Computed values

ordered Si0.375Ge0.625 (space group P-43m), neutral Ge-site vacancy (next to 4 Ge), 32-atom cell
functional: r2SCAN
average outward displacement of the defect's nearest neighbors: -0.134 angstrom
max. displacement of host atoms: 0.134 angstrom

Ga5AlAs6 (space group P1), neutral Al-on-Ga antisite (site 3 of 5), 24-atom cell
functional: PBEsol
average outward displacement of the defect's nearest neighbors: -0.005 angstrom
max. displacement of host atoms: 0.006 angstrom